{"compound": "low-density non-crystalline InGaZnO₄ (mass density 5.53 g/cm³)", "system": "Zn atom (bonded to 4 O; 3.48 Å from the defect) at an O vacancy holding two H (charge 0; as two H on metals; the missing O was bonded to 2 In, 1 Ga and 1 Zn; nearest metals Ga at 1.7 Å, Zn at 2.1 Å, In at 2.5 Å, In at 2.8 Å and Ga at 2.9 Å)", "method": "r²SCAN", "remark": "not checked against measurements; a learned potential made the glass; with the core hole its sign may differ", "initial-state Zn 1s binding-energy shift (relative to its element's mean in the defect-free film) [eV]": -0.06, "initial-state Zn 1s binding-energy shift (relative to the same atom without the defect) [eV]": -0.04}